DFT results

With PBEsol, we obtain for barium manganese arsenide (I4/mmm, tetragonal) (under 20 GPa) a lattice constant a of 3.654 Å, a lattice constant c of 12.32 Å, a density of 8.018 g/cm³, a mean distance to the nearest neighbour of 2.454 Å and a mean distance from the Mn site to its 4 nearest neighbours of 2.295 Å. Calculations on Zn3InPAs2 (P-6m2, hexagonal) with r2SCAN yield a lattice constant a of 3.959 Å, a lattice constant c of 10.71 Å, a density of 5.617 g/cm³ and a mean distance to the nearest neighbour of 2.483 Å. Calculations on GaAlP2 (P3m1, trigonal) (-2.4% biaxial strain parallel to (11-20)) with PBE yield a lattice constant a of 3.830 Å, a lattice constant c of 6.236 Å, a density of 3.262 g/cm³, a mean distance to the nearest neighbour of 2.348 Å, a shortest distance from Al to its first shell of neighbours of 2.345 Å and a longest distance from Al to its first shell of neighbours of 2.363 Å. With PBEsol, we obtain for InGaO3 (R3c, rhombohedral) a lattice constant a of 5.261 Å, a lattice constant c of 13.80 Å, a density of 7.003 g/cm³, a mean distance to the nearest neighbour of 1.978 Å, a shortest distance from Ga to its first shell of neighbours of 1.944 Å and a longest distance from Ga to its first shell of neighbours of 2.101 Å. Calculations on La2CoCuSb4 (P-4m2) with PBEsol yield a lattice constant a of 4.385 Å, a lattice constant c of 9.894 Å, a density of 7.746 g/cm³, a mean distance to the nearest neighbour of 2.870 Å, a shortest distance from La to its first shell of neighbours of 3.241 Å and a longest distance from La to its first shell of neighbours of 3.726 Å. Calculations on Ge5S2Se3 (C2/m, monoclinic) (under 1 GPa) with r2SCAN yield a lattice constant a of 12.90 Å, a lattice constant b of 3.892 Å, a lattice constant c of 9.515 Å, a density of 5.306 g/cm³, a mean distance to the nearest neighbour of 2.713 Å and a shortest distance from S to its first shell of neighbours of 2.688 Å. Calculations on tungsten(VI) sulfide (P4/ncc, tetragonal) (under 1.5 GPa) with PBEsol yield a lattice constant a of 5.804 Å, a lattice constant c of 10.50 Å, a density of 5.257 g/cm³, a mean distance to the nearest neighbour of 2.181 Å, a shortest distance from S to its first shell of neighbours of 2.115 Å and a longest distance from S to its first shell of neighbours of 2.320 Å. Calculations on hafnium titanate (I-4m2, tetragonal) (under 5 GPa) with PBEsol yield a lattice constant a of 3.859 Å, a lattice constant c of 9.871 Å, a density of 6.561 g/cm³, a mean distance to the nearest neighbour of 1.962 Å, a shortest distance from Hf to its first shell of neighbours of 1.997 Å and a longest distance from Hf to its first shell of neighbours of 2.121 Å. As measured, HfTiO4 (Pbcn) at ambient pressure has a density of 7.21 g/cm³.